Simulation summary

With r²SCAN+rVV10, we obtain for an interstitial Cr atom in alpha-tin(II) oxide (remark: a lower state may be missing) a N_unpaired (q = +1) of 3 and a m_loc(Cr), q = +1, PAW-sphere projection of 2.71 μ_B. With B3LYP-D4/C-PCM with 12 explicit outer waters, we obtain for aqueous [VCl5(H2O)] (octahedral, singlet) (remark: a species often fell apart among outer waters) a mean length of the V–Cl bonds of 2.263 Å, a ⟨r(V–OH2)⟩ of 1.935 Å, a number of hydrogen bonds donated to outer-sphere water molecules of 2 and a H-bond count with outer waters (solute as acceptor) of 3. Calculations on a surface Al atom (bonded to 3 O, and to Cl of the adsorbate; 0.2 Å below the adsorbate-free surface's top heavy atom) beside intact adsorbed AlMe2Cl on clean a-Al2O3 slab (areal coverage of 0.90 per square nanometer) with PBEsol ΔSCF on r²SCAN+rVV10 geometries (remark: its lab check passed, but had no case like this; one small patch, and a learned potential made the glass; at best metastable, as a reacted form is lower) yield a binding energy offset of the aluminum 2p3/2 photoemission peak from the substrate's own peak of 0.05 eV. With optB88-vdW//r²SCAN+rVV10, we obtain for the reaction Hf(OiPr)4 → C12H27HfO4* + H* (by C-H scission; Hf(OiPr)4 = tetraisopropoxohafnium) at a full inhibitor layer of aniline (bound by aniline → C6H6N* + ½ H2; 2.0 per nm²) on bare W(110) slab (surface cell area 1.48 nm²) (remark: not checked against measurements) an ETS − E(separated reactants) of -0.41 eV, an activation energy Ea referenced to the adsorbed state of 1.61 eV and a change in transition-state energy on inhibition, inhibited minus uninhibited, most favourable site on each surface of 2.46 eV. Calculations on gaseous TiCl(NH2)⁻ (doublet, anion of: amidochlorotitanium) with r²SCAN-D4//ωB97X-D3(BJ) yield a quartet–doublet electronic energy gap (EQ − ED) of 0.00 eV. Calculations on B2 HgLi with RPBE + Boltzmann transport with electron-phonon scattering (remark: the same calculation in r2SCAN missed its lab check) yield a resistivity due to electron-phonon scattering at 295 K of 11.5 uOhm cm and a phonon-limited electron mean free path at 295 K, calculated as ρλ divided by the phonon-limited resistivity of 8.54 nm. With r²SCAN+rVV10, we obtain for the reaction [C2H3O2]* + Hf(NEtMe)4 → NEtMe* + [C2H3O2]Hf(NEtMe)3 (Hf(NEtMe)4 = tetrakis(ethylmethylamido)hafnium) at a full inhibitor layer of acetic acid (bound by AcOH + OH* → C2H3O2* + H2O; 3.4 per nm²) on amorphous SiO2 with 4.1 OH/nm² (surface cell area 1.45 nm²) (remark: not checked against measurements; an unconfirmed saddle; one patch of a glass that a learned potential made; the slab has a lower form) an ETS − E(separated reactants) of -0.26 eV and an activation energy Ea referenced to the adsorbed state of 0.76 eV. Calculations on an isolated pair of neutral Ar and Mn atoms (lowest electronic state found, head-on collision, by centre-of-mass energy) with scalar-relativistic LDA (remark: not checked against measurements) yield a minimum interatomic separation R_min in a collision at 1000 eV of 0.479 Å and a minimum interatomic separation R_min in a collision at 3000 eV of 0.3207 Å. With LAK, we obtain for BaHg2Tl2 intermetallic (space group #136) (r²SCAN geometry) a vF (Fermi-surface average) of 4.79 ×10⁵ m/s. Calculations on a surface Mo atom (bonded to O and 10 Mo, and to C of the adsorbate; 1.0 Å below the adsorbate-free surface's top heavy atom) beside intact adsorbed CO on p(2×1)-O/Mo(110) (0.5 ML, threefold hollow) (areal coverage of 0.89 per square nanometer) with r²SCAN+rVV10 yield a d_Mo-O of 2.10 Å, a smallest bonded Mo–Mo distance of 2.66 Å, a Mo-Mo bond length (max) of 3.29 Å and a molybdenum–carbon bond distance to the adsorbate of 2.01 Å. Calculations on the removal of one surface atom as HfCl4(g) on surface-hydroxylated m-HfO2(001) having 7.6 bridging hydroxyls (OH) per nm² and then taking up 7.6 HCl/nm² (1.05 nm² supercell) with r²SCAN+rVV10 (remark: not checked against measurements; an upper bound) yield a ΔE_removal at the most favorable site found, with any ligands drawn from the surface of 4.17 eV. Calculations on a S dopant on an O site neighboring a Sn dopant on a Zn site in wurtzite zinc monoxide (charge +2, C3v symmetry, local vibrational mode: the highest of 2 found about its light atoms, mainly a stretch of Sn-S, in a phonon gap) with r2SCAN (remark: further local modes may be missing) yield a mode kinetic energy fraction on the defect S of 0.59, a mode KE fraction on one Sn (2.43 Å from defect S) of 0.13 and an angle between the c axis and the displacement of the defect S atom of 2 °. Calculations on bis(ethylcyclopentadienyl)ruthenium adsorbed on a full inhibitor layer of 1,2-ethanedithiol (bound by ethanedithiol → C2H5S2* + ½ H2; 3.2 per nm²), less one molecule per cell, on bare Ru(0001) slab (surface cell area 1.57 nm²) with transition-state theory on r²SCAN+rVV10 (remark: not checked against measurements; with estimated vibrations) yield an Arrhenius activation energy for molecular desorption (250 °C) of 1.13 eV, a log10 of the prefactor of molecular desorption in s⁻¹ at 250 °C of 18.2, a 150 °C rate constant for desorption as the intact molecule, as log10(k/s⁻¹) of 4.8, a 250 °C rate constant for desorption as the intact molecule, as log10(k/s⁻¹) of 7.4 and a 350 °C rate constant for desorption as the intact molecule, as log10(k/s⁻¹) of 9.1. With RPBE-D3//r²SCAN+rVV10, we obtain for HCOOH on the hydroxylated (0001) surface of hexagonal La2O3 carrying 10.0 OH groups per nm² (coverage 0.83 × 10¹⁴ cm⁻², molecular state) (remark: not checked against measurements; one of several forms of this termination; the surface is metastable, as it has a lower form; at best metastable, as a reacted form is lower in r2SCAN+rVV10; a bond of the surface opens) a binding energy to the surface (negative if bound) of -0.25 eV. With PBEsol, we obtain for Ruddlesden–Popper Sn2Sr3O7 (space group #36) (remark: not checked against measurements) a static εr (at 0 K) of 16.2. Calculations on the reaction Hf* + 4 F* + 3 HCOOH(g) → Hf vacancy + HfF(HCOO)3(g) + 3 HF(g) at a top Hf atom (originally bonded to 6 F) on amorphous HfF4 (1.39 nm² cell) with HSE06-D3(BJ)//r²SCAN+rVV10 (remark: r2SCAN+rVV10 missed its lab check on which materials etch; one site of one small amorphous model) yield an energy of the overall reaction per atom removed of 3.20 eV. With RPBE//rev-vdW-DF2, we obtain for the decomposition of chemisorbed or physisorbed CH3CHC to surface-bound CH3CC and H on Al/Co-terminated CoAl(110) (remark: not checked against measurements) an energy of reaction with all species adsorbed separately of -0.10 eV. Calculations on the reaction CCH2CH2C* + O* → CCH2CHC* + OH* on the Ir(211) surface with harmonic transition-state theory on RPBE//rev-vdW-DF2 yield a log10 of the forward rate constant in s⁻¹ at 200 °C, per site at unit coverages of -0.9, a log10 of the forward rate constant in s⁻¹ at 300 °C, per site at unit coverages of 1.5, a log10 of the forward rate constant in s⁻¹ at 400 °C, per site at unit coverages of 3.3 and a log₁₀(k_−1/s⁻¹), reverse step, per site with θ = 1 for each reacting adsorbate, T = 300 °C of 3.0. With r²SCAN+rVV10, we obtain for polar orthorhombic (Pca21) HfO2 with Ca on 3.12% of the cation sites and compensating vacancies on 1.56% of the O sites ((001) film at +3% biaxial strain, one quasi-random Hf31CaO63 cell) an average dynamical charge of Ca, Born (transverse) of 2.53 e, an average dynamical charge of Hf, Born (transverse) of 5.16 e and an average dynamical charge of O, Born (transverse) of -2.58 e. With PBEsol on r²SCAN+rVV10 geometries, we obtain for a slab model of the antipolar orthorhombic Pbca ZrO2 (100) surface (free-standing, 6 cation layers) (planes indexed using lattice constants 10.1, 5.3, 5.1 Å, after adsorption of 4 H2O on each face of the 27 Å² cell) (remark: not checked against measurements; some molecules are loosely bound and turn easily; sensitive to the arrangement of H) a size of the vacuum-level shift from one face to the other of 0.01 eV. Calculations on Li2AgIn (space group F-43m) (r2SCAN structure) with r²SCAN+SOC + Boltzmann transport with a constant mean free path (remark: the same calculation in r2SCAN missed its lab check) yield a normal Hall coefficient at 295 K (low field, negative for n-type conduction) of 0.673 ×10⁻¹⁰ m³/C. With r2SCAN, we obtain for silicon dangling bond with two Si neighbors and one O neighbor, near the interface of a HfO2/SiO2 bilayer on Si(001) (0.5 Å into the Si from interface 4, the lower (001) face of Si against SiO2, total charge 0, reaction: Si-H → bare Si + H in a nearby bond) (remark: one path at one site in one model; the bonds that change differ from those named; the same calculation in HSE06 missed its lab check) a ΔE‡ (forward) of 2.77 eV, an ETS − EFS of 0.98 eV and a reaction energy, ΔE of 1.80 eV. With r2SCAN, we obtain for a near-interface V_O at the 4H-SiC(11-20)/SiO2 interface (interface 1, depth 3.9 Å into a-SiO2, 2 silicon neighbors) (remark: one site in one model; one charge is only metastable; not converged with the cell's size; the same calculation in HSE06 missed its lab check) a thermodynamic transition level ε(+2/0) relative to the 4H-SiC valence band maximum of -0.85 eV. With PBE0-D3(BJ), we obtain for the gas-phase reaction InH2(NEtMe) → InH2 + NEtMe (remark: not checked against measurements) a bond dissociation enthalpy at 298 K of 251.2 kJ mol⁻¹ and an entropy of reaction at 298 K and 1 bar of 178 J/(mol K).